DFT results

Compound	System	Method	Remark	Gibbs free energy of activation ΔG‡ at 25 °C for the greatest climb from the reactants or any previously reached minimum [kJ/mol]	Common logarithm of the transition-state theory (TST) rate per bond per second in pure water at 25 °C
hydrolysis of the Si–O bond in the SiO2 cluster model Si(OSiH3)(OH)2-OSiH3 by H2O in aqueous solution	1 M etchant, no further explicit water, associative path	LC-ωPBE-D3(BJ)/SMD//B3LYP-D4	this method missed its lab check	143.8	-12.4